When CsIF6 (space group R-3) is calculated with HISS (remark: doubtful), the hole mass (harmonic mean over directions) is 4.242 m_e.
When cubic Ba2SnTiO6 (space group Fm-3m) is calculated with TASK (remark: doubtful), the hole mass (harmonic mean over directions) is 1.157 m_e.
When a sheet of PbGe2Br6 (space group C2/m) (3 layers) is calculated with HISS (remark: doubtful), the hole mass (harmonic mean over directions) is 1.273 m_e.
When orthorhombic CaMgGe4O10 (space group Pmc2_1) is calculated with DFT-PBEsol (remark: doubtful), the hole mass (harmonic mean over directions) is 2.168 m_e.
We ran rVV10 on a sheet of monoclinic CaTlI3 (space group P2_1/m) (3L) and found that its hole mass (harmonic mean over directions) is 1.377 m_e.
We ran DFT-PBEsol on monoclinic GeC (space group P2/m) (remark: doubtful: it relaxed to a cell whose proportions differ from the given one's by over 8%) and found that its hole mass (harmonic mean over directions) is 0.071 m_e.
When triclinic AgAu3Al4S2Te6 (space group P1) is calculated with EV93, the hole mass (harmonic mean over directions) is 0.398 m_e.
When a sheet of trigonal AsSeCl (space group P3m1) (2L) is calculated with PBEsol+D3(BJ)+SOC, the hole mass (harmonic mean over directions) is 0.756 m_e.
We ran DFT-r2SCAN on orthorhombic MgCd2Hg2S5 (space group Imm2) and found that its hole mass (harmonic mean over directions) is 0.362 m_e.
When monoclinic HfZr2S2Se4 (space group Cm) is calculated with HSE12s, the hole mass (harmonic mean over directions) is 0.313 m_e.
When orthorhombic Ag2SnTiS4 (space group Pmn2_1) is calculated with DFT (LDA) (remark: doubtful), the hole mass (harmonic mean over directions) is 0.980 m_e.
When tetragonal Al3AsSb2 (space group I-4m2) is calculated with DFT-r2SCAN, the hole mass (harmonic mean over directions) is 0.220 m_e.
When a sheet of monoclinic HfTeSe4 (space group P2/m) (3L) is calculated with HSE06+D3(BJ) (remark: doubtful), the hole mass (harmonic mean over directions) is 0.149 m_e.
We ran DFT-PBEsol on Y3BiMo4N12 (space group C2) and found that its hole mass (harmonic mean over directions) is 1.907 m_e, its median energy of the optical transitions is 4.317 eV and its energy of mixing from YMoN3 and BiMoN3 in the C2/c structure is 9.741 meV/atom.
We ran DFT-r2SCAN on LiLuS2 (space group I41/amd) and found that its hole mass (harmonic mean over directions) is 0.564 m_e.
We ran TASK on tetragonal Cs2Rb2OAt2 (space group I4/mmm) (remark: doubtful) and found that its hole mass (harmonic mean over directions) is 1.935 m_e.
We ran sX-LDA on monoclinic Mg2Al3InTe8 (space group Pm) and found that its hole mass (harmonic mean over directions) is 0.566 m_e.
We ran DFT-PBEsol on tetragonal In2AlPAs2 (space group I-4m2) and found that its hole mass (harmonic mean over directions) is 0.110 m_e, its shear modulus (Hill average) is 32.38 GPa, its Young's modulus (Hill average) is 83.22 GPa, its elastic constant C11 is 115.1 GPa and its elastic constant C12 is 29.00 GPa.
When triclinic W2OsTe4 (space group P-1) is calculated with DFT-PBEsol (remark: doubtful: the gap is so narrow that the bands may be inverted), the hole mass (harmonic mean over directions) is 0.610 m_e.
When LuGaO3 (space group R-3c) is calculated with TASK, the hole mass (harmonic mean over directions) is 1.578 m_e.
We ran DFT-PBEsol on trigonal InSiO3 (space group P-31m) and found that its hole mass (harmonic mean over directions) is 0.531 m_e, its shear modulus (Hill average) is 52.67 GPa, its Young's modulus (Hill average) is 138.8 GPa, its elastic constant C11 is 277.3 GPa and its elastic constant C12 is 93.34 GPa.
When orthorhombic Rb2NiSb2 (space group Cmcm) is calculated with r2SCAN+rVV10 (remark: doubtful), the hole mass (harmonic mean over directions) is 3.735 m_e.
We ran r2SCAN+rVV10 on a sheet of hexagonal NiCl2 (space group P6_3mc) (1-layer) and found that its hole mass (harmonic mean over directions) is 0.818 m_e and its largest spin moment on one atom is 1.595 μB.
We ran r2SCAN+D3(BJ) on Bi2Sb2S3Se3 (space group Pmc21) (remark: doubtful) and found that its hole mass (harmonic mean over directions) is 0.692 m_e.